DFT results

1. RhPtNiAl3 [P3m1]: PBEsol atomic volume 13 Å³ per atom
2. Sn4Ge7C [P3m1]: HSE06 atomic volume 25 Å³ per atom
3. Y3Si [Pm-3m]: PET-OMat-S (machine-learned potential) atomic volume 25 Å³ per atom
4. CaBi2O6 [P-31m]: WC atomic volume 15 Å³ per atom